compound; symmetry; theory; result
SrCr₂PaO₈; I4̄m2; r2SCAN+U; "n(Cr 3d) per atom summed over filled states 3.9; occupied Cr 3d band center relative to the valence band maximum -4.45 eV; n(Pa 6d) per atom summed over filled states 1.5; occupied Pa 6d band center relative to the valence band maximum -4.94 eV; n(Pa 5f) per atom summed over filled states 1.4; occupied Pa 5f band center relative to the valence band maximum -3.49 eV"
Y₄AuGe₈; Pmm2; r²SCAN; "n(Y 4d) per atom summed over filled states 2.1; normalized first moment of the occupied Y 4d projected density of states about E_F -2.61 eV; n(Au 5d) per atom summed over filled states 9.5; normalized first moment of the occupied Au 5d projected density of states about E_F -5.78 eV; n(Ge 4s) per atom summed over filled states 1.4; normalized first moment of the occupied Ge 4s projected density of states about E_F -8.44 eV"
Ca₃CuZn₃; C2/m; r²SCAN; "n(Cu 3d) per atom summed over filled states 9.8; normalized first moment of the occupied Cu 3d projected density of states about E_F -3.02 eV; n(Zn 3d) per atom summed over filled states 10; normalized first moment of the occupied Zn 3d projected density of states about E_F -7.36 eV"
Tl2CaCeSe4; P2/m; r2SCAN+rVV10; "n(Se 4p) per atom summed over filled states 4.7; occupied Se 4p band center relative to the valence band maximum -2.06 eV"
C16H12Cl2O2S; P-1; r2SCAN+rVV10; "n(S 3p) per atom summed over filled states 2.8; occupied S 3p band center relative to the valence band maximum -5.31 eV; n(Cl 3p) per atom summed over filled states 5.1; occupied Cl 3p band center relative to the valence band maximum -3.37 eV"
ScNiIrZn; Pmmm; r²SCAN; "n(Sc 3d) per atom summed over filled states 2.0; normalized first moment of the occupied Sc 3d projected density of states about E_F -2.99 eV; n(Ni 3d) per atom summed over filled states 8.9; normalized first moment of the occupied Ni 3d projected density of states about E_F -1.91 eV; n(Ir 5d) per atom summed over filled states 8.3; normalized first moment of the occupied Ir 5d projected density of states about E_F -2.93 eV"
Ba2Zn4AlSi3; P-4m2; r²SCAN; "n(Si 3p) per atom summed over filled states 3.9; normalized first moment of the occupied Si 3p projected density of states about E_F -2.52 eV"
ZnAu₂F₁₂; C2/c; r²SCAN; "n(Zn 3d) per atom summed over filled states 9.9; occupied Zn 3d band center relative to the valence band maximum -3.34 eV; n(Au 5d) per atom summed over filled states 7.9; occupied Au 5d band center relative to the valence band maximum -5.09 eV; n(F 2p) per atom summed over filled states 5.5; occupied F 2p band center relative to the valence band maximum -2.32 eV"
RbLu2CuSeS3; Cmcm; r²SCAN; "n(Rb 4p) per atom summed over filled states 6.0; occupied Rb 4p band center relative to the valence band maximum -10.93 eV; n(Lu 5d) per atom summed over filled states 1.9; n(Lu 4f) per atom summed over filled states 14; occupied Lu 4f band center relative to the valence band maximum -5.20 eV; n(Cu 3d) per atom summed over filled states 9.7"
Ba₁₂Ga₃O₄; Im3̄; r2SCAN+rVV10; "n(Ba 5p) per atom summed over filled states 5.9; normalized first moment of the occupied Ba 5p projected density of states about E_F -14.14 eV; n(Ga 4s) per atom summed over filled states 1.6; normalized first moment of the occupied Ga 4s projected density of states about E_F -5.22 eV; n(Ga 4p) per atom summed over filled states 3.4; normalized first moment of the occupied Ga 4p projected density of states about E_F -0.64 eV"
LiCa₂ScTe₄; P2/m; r2SCAN+rVV10; "n(Sc 3d) per atom summed over filled states 1.6; n(Te 5s) per atom summed over filled states 1.8; occupied Te 5s band center relative to the valence band maximum -10.52 eV; n(Te 5p) per atom summed over filled states 5.1; occupied Te 5p band center relative to the valence band maximum -2.09 eV"
InSn3; P-6m2; r²SCAN; "n(In 5s) per atom summed over filled states 1.4; normalized first moment of the occupied In 5s projected density of states about E_F -4.43 eV; n(In 5p) per atom summed over filled states 1.7; normalized first moment of the occupied In 5p projected density of states about E_F -3.86 eV; n(Sn 5s) per atom summed over filled states 1.7; normalized first moment of the occupied Sn 5s projected density of states about E_F -6.45 eV"
Cs₃HICl; P2₁/m; r2SCAN+rVV10; "n(Cl 3p) per atom summed over filled states 5.8; occupied Cl 3p band center relative to the valence band maximum -2.91 eV"
La₈Mg₂In; C2/m; r²SCAN; "n(In 5p) per atom summed over filled states 2.2; normalized first moment of the occupied In 5p projected density of states about E_F -1.31 eV"
CsPb₂VI₈; P1̄; r2SCAN+U+rVV10; "n(Cs 5p) per atom summed over filled states 6.0; occupied Cs 5p band center relative to the valence band maximum -7.63 eV; n(Pb 6s) per atom summed over filled states 2.0; occupied Pb 6s band center relative to the valence band maximum -7.06 eV; n(Pb 6p) per atom summed over filled states 1.6; n(V 3d) per atom summed over filled states 3.5"
SrB₂O(OH)₆·2H₂O; P1̄; r2SCAN+rVV10; "n(H 1s) per atom summed over filled states 0.4; occupied H 1s band center relative to the valence band maximum -6.29 eV; n(B 2p) per atom summed over filled states 1.1; occupied B 2p band center relative to the valence band maximum -5.10 eV; n(O 2p) per atom summed over filled states 5.0; occupied O 2p band center relative to the valence band maximum -2.99 eV"